- reaction Mo(PhEt)2* + O* → Mo(cyclo[C(CHCH3)CHCHCHCHCH])(PhEt)* + OH* on Mo(111), PhEt: ethylbenzene: harmonic transition-state theory on r²SCAN+rVV10//rev-vdW-DF2 (remark: the same calculation in rev-vdW-DF2 missed its lab check on barriers) log10 of the backward rate constant in s⁻¹ (300 °C, per site at unit coverages) -19.3
- Mo((CH3)3CN)N adsorbed on Mo/N-terminated β-Mo2N(001): RPBE//rev-vdW-DF2 (remark: the same calculation in rev-vdW-DF2 missed its lab check; the program warned about an electronic state) formation energy (against Mo(s), CH4(g), NH3(g) and H2(g)) 4.42 eV
- the fifth intermediate in the aqueous cleavage of the Si-N bond of Si(NH2)2(OH)-NHSiH3 (a cluster model of silicon nitride) by water (helped by H2PO4⁻), 3 further explicit waters, etchant at 1 mol/L, associative path; at this point: adduct: ωB97M-V/SMD//B3LYP-D4 Si-N Wiberg bond order (bond to the leaving group) 0.79, intrinsic atomic orbital charge on the central Si 1.78 e, intrinsic atomic orbital charge on the leaving N -1.18 e
- H elimination from the CH3CH(CH2)CH3 ligand of Ti(CH3CH(CH2)CH3)Cl3* to give Ti(CH3C(CH2)CH3)Cl3* and H* on Al-terminated Al3Ti(110): RPBE//rev-vdW-DF2 (remark: this method puts whole depositions too far uphill) reaction energy (each species adsorbed separately) 0.71 eV